DFT results

- Hf(NMe2)4 adsorbed on 4H-SiC(0001), with one H on each top Si atom, molecular adsorbate, areal density 1.02 nm⁻²: r2SCAN+rVV10 surface distortion energy 0.00 eV, molecular deformation energy on adsorption 0.08 eV, adsorbate-surface interaction energy E_int at the adsorbed geometry -0.61 eV, nonlocal correlation contribution to the adsorption energy (dispersion) -0.57 eV
- SiH3/monolayer MoS2, freestanding, molecular adsorbate, areal density 0.72 nm⁻²: r2SCAN+rVV10 (remark: the gap nearly closes, so it's sensitive to the cell and method) surface distortion energy 0.25 eV, molecular deformation energy on adsorption 0.01 eV, adsorbate-surface interaction energy E_int at the adsorbed geometry -0.76 eV, nonlocal correlation contribution to the adsorption energy (dispersion) -0.20 eV, adsorption ΔZPE 0.12 eV, maximum adsorbate vibrational wavenumber (harmonic approximation) 2276 cm⁻¹
- CoCp2 adsorbed on bare Si0.5Ge0.5(100), with buckled dimers (p(2×2)), molecular adsorbate, areal density 0.82 nm⁻²: r2SCAN+rVV10 (remark: partly dissociated, with a bond stretched by over 18%; one random arrangement of the alloy) surface distortion energy 0.61 eV, molecular deformation energy on adsorption 2.30 eV, adsorbate-surface interaction energy E_int at the adsorbed geometry -4.99 eV, nonlocal correlation contribution to the adsorption energy (dispersion) -0.58 eV
- adsorbed O3 on the hydroxylated (-111) surface of monoclinic HfO2, with 2.3 terminal and 2.3 bridging OH groups per nm², molecular adsorbate, areal density 0.76 nm⁻²: r2SCAN+rVV10 surface distortion energy 0.21 eV, molecular deformation energy on adsorption 0.07 eV, adsorbate-surface interaction energy E_int at the adsorbed geometry -1.25 eV, nonlocal correlation contribution to the adsorption energy (dispersion) -0.24 eV, adsorption ΔZPE 0.06 eV, maximum adsorbate vibrational wavenumber (harmonic approximation) 1165 cm⁻¹
- EtNH2 adsorbed on bare Cu(111), molecular adsorbate, areal density 1.14 nm⁻²: r2SCAN+rVV10 surface distortion energy 0.09 eV, molecular deformation energy on adsorption 0.03 eV, adsorbate-surface interaction energy E_int at the adsorbed geometry -1.16 eV, nonlocal correlation contribution to the adsorption energy (dispersion) -0.31 eV
- AlMe2Cl adsorbed on chlorinated rutile TiO2(110), with 2.6 terminal Cl and 2.6 bridging Cl per nm², molecular adsorbate, areal density 0.87 nm⁻²: r2SCAN+rVV10 (remark: at best metastable, as a reacted form is lower in r2SCAN+rVV10) surface distortion energy 0.83 eV, molecular deformation energy on adsorption 0.99 eV, adsorbate-surface interaction energy E_int at the adsorbed geometry -3.52 eV, nonlocal correlation contribution to the adsorption energy (dispersion) -0.50 eV
- COS adsorbed on α-quartz SiO2(0001) with 9.7 × 10¹⁴ geminal silanols per cm², molecular adsorbate, areal density 0.70 nm⁻²: r2SCAN+rVV10 surface distortion energy 0.01 eV, molecular deformation energy on adsorption 0.00 eV, adsorbate-surface interaction energy E_int at the adsorbed geometry -0.27 eV, nonlocal correlation contribution to the adsorption energy (dispersion) -0.14 eV, adsorption ΔZPE 0.01 eV, maximum adsorbate vibrational wavenumber (harmonic approximation) 2102 cm⁻¹
- SiH4 adsorbed on fluorinated hexagonal La2O3(0001), with 15.0 F per nm², molecular adsorbate, areal density 0.83 nm⁻²: r2SCAN+rVV10 (remark: one of several forms of this termination; the surface is metastable, as it has a lower form) surface distortion energy 0.01 eV, molecular deformation energy on adsorption 0.00 eV, adsorbate-surface interaction energy E_int at the adsorbed geometry -0.32 eV, nonlocal correlation contribution to the adsorption energy (dispersion) -0.16 eV, adsorption ΔZPE 0.05 eV, maximum adsorbate vibrational wavenumber (harmonic approximation) 2263 cm⁻¹